PBEsol+SOC run on Fe₃Co₂Pd (P4/mmm, #123), (1 1 0) face, slab thickness = 3.8 Å finished: work function = 4.8 eV
r²SCAN run on CsCl-type RuSi (Pm-3m), Li substituting for Si, 1 in 16 finished: lattice constant a = 2.907 Å, mean distance from the doped site to its 8 nearest neighbours = 2.578 Å, change in volume per atom = -0.667 %